DFT results

1. boron nitride (BN) in #194, layered hexagonal structure, in tension along [2-1-10], other stresses relaxed: r2SCAN+rVV10 gap between the layers (at 0% tensile strain) 3.263 Å, gap between the layers (at 1% tensile strain) 3.262 Å, gap between the layers (at 2.5% tensile strain) 3.261 Å, gap between the layers (at 5% tensile strain) 3.250 Å, gap between the layers (at 7.5% tensile strain) 3.265 Å, gap between the layers (at 10% tensile strain) 3.260 Å